Calculated properties

Within HSE, AuAg$_5$Zn$_6$ (space group P$\bar{1}$, triclinic) (remark: doubtful: the k-mesh, or the interpolation on it, may be too coarse) is found to have a DOS near E$_F$ (about ±0.4 eV) of 0.203 states/eV per atom.
A neutral Al vacancy (next to 1 Al, 2 As and 4 Sb) in Al2AsSb (space group Cm) (32-atom cell, from the pure elements) was studied in GGA-PBEsol, where its formation energy E$_f$ equals 0.74 eV.